amorphous InGaZnO4 cooled from the melt at 270 K/ps, Zn atom (bonded to 4 O; 3.85 Å from the defect) at interstitial H (charge -1; as H on metal; nearest metals Ga at 1.7 Å, Ga at 1.8 Å, Ga at 2.5 Å, In at 2.8 Å and Ga at 3.2 Å) by DFT (r2SCAN) (remark: such values missed their lab check; a learned potential made the glass; usually not the lowest form at this charge; includes a lasting rearrangement of the glass) => C_Q(⁶⁷Zn) -32.2 MHz, quadrupolar asymmetry parameter ηQ 0.51